Computed values

CoFe$_2$Ge$_8$Ni [Immm], (010) in-plane biaxial strain of +0.8%
functional: AM05
average DOS within approximately ±0.4 eV of the Fermi level: 0.407 states/eV per atom
spin polarization near the Fermi level: 17.67 %
largest atomic spin magnetic moment: 0.637 μ_B

C$_2$GeMo$_4$P [P-6m2]
functional: SCAN+rVV10
average DOS within approximately ±0.2 eV of the Fermi level: 0.596 states/eV per atom

BeZnSe2 [Pmc21]
functional: HSE
computed bandgap: 3.4 eV

L12 Al$_3$Nb
functional: GGA-PBEsol
volume: 16 Å³ per atom

BaCr$_2$O$_5$ [Pmmn]
functional: r²SCAN
computed bandgap: 1.0 eV

Pb2Sn2HgS5 [Cm], +0.5% biaxial strain in the (001) plane
functional: HSE
computed minimum vertical band gap: 1.056 eV
E$_{strained}$ − E$_{unstrained}$: 0.189 meV/atom
direction-averaged in-plane stress σ$_{ip}$ (positive for tension): 0.282 GPa

KTe$_2$Zr [R3m]
functional: r²SCAN
volume: 32 Å³ per atom

Au2Ge [Fm-3m], on the lattice of Au2Si
functional: BLYP
average DOS within approximately ±0.2 eV of the Fermi level: 0.406 states/eV per atom
mean Fermi speed: 9.554 10⁵ m/s
Hill-averaged shear modulus G$_H$: 7.57 GPa
Young's modulus E in the Hill approximation: 22.18 GPa
single-crystal elastic constant C11: 118.7 GPa
single-crystal elastic constant C12: 97.35 GPa

C$_{16}$H$_{12}$O$_2$S$_9$ [P-1]
functional: HSE06+D3(BJ)
computed bandgap: 1.9 eV

Zr3Ti3Sn2 [P-6m2]
functional: r²SCAN
volume: 20 Å³ per atom

GeLiNbRu [F-43m]
functional: DFT-LDA
bulk modulus K: 193 GPa

YIr2In [P63/mmc], +3% uniaxial strain along [1-100]
functional: PET-MAD-S 1.6 (machine-learned potential)
volume: 20 Å³ per atom